DFT results

Q: What does r2SCAN+D3(BJ) give for a free-standing 2D crystal of Hf1 S1 Se1 (C2/m) (1L nanosheet)?
A: The E_vac − E_VBM is 6.18 eV.

Q: What does PBE give for Si substituting for B in a sheet of BP (1 in 16)?
A: The E_vac − E_VBM is 4.90 eV.

Task: estimate the PBEsol result for the (11-20) surface plane of ordered Hg₀.₅Zn₀.₅Se (R3m) (4.1 Å thick layer).
Answer: E_vac − E_VBM 5.61 eV

Q: What does RPBE give for the (10-10) surface plane of wurtzite GaN (P6₃mc) (8.3 Å thick layer)?
A: The E_vac − E_VBM is 5.53 eV.
In the lab, GaN (P63mc) shows an ionisation energy of 7.5 eV (p-type; sum of electron affinity and band gap).